Computed values

At the B3LYP level, the (001) surface of YSc2N3 [Cmcm] (9.3 Å film) shows an electron affinity (EA) of 2.24 eV.